Simulation summary

r²SCAN gives the Mg-Si pair (Mg(Zn)–Si(Zn)) in zincite (zinc oxide) (charge +2, Cs symmetry, local vibrational mode: the 8th highest of 9 found about its light atoms, in a phonon gap) (remark: further local modes may be missing) a tilt of the defect Mg atom's oscillation direction away from the c-axis of 35 degrees.